Simulation summary

r²SCAN run on GaBF4 [I-42m, #121], anion: F finished: reaction energy for hydrolysis to HF = -0.63 eV per H₂O